Simulation summary

copper palladium oxide (CuPd3O4) (Pmna, #53), pair: Cu Pd
functional: a learned potential, in random cells that it relaxed and DFT didn't
ordering energy by a learned potential, in cells that it relaxed and DFT didn't: 10 meV per atom

Y5Ni4AuSnSb4 (I-4), pair: Sb Sn
functional: a learned potential, in random cells that it relaxed and DFT didn't
ordering energy by a learned potential, in cells that it relaxed and DFT didn't: -4 meV per atom

CaMgZn4Al4Ge4 (P-3m1, #164), pair: Ca Mg
functional: a learned potential, in random cells that it relaxed and DFT didn't
ordering energy by a learned potential, in cells that it relaxed and DFT didn't: 3 meV per atom

ordered TlAgTe0.5S0.5 (P2_1/m, #11), pair: S Te
functional: a learned potential, in random cells that it relaxed and DFT didn't
ordering energy by a learned potential, in cells that it relaxed and DFT didn't: 2 meV per atom

Ir4Si3As (Pm, #6), pair: As Si
functional: a learned potential, in random cells that it relaxed and DFT didn't
ordering energy by a learned potential, in cells that it relaxed and DFT didn't: -2 meV per atom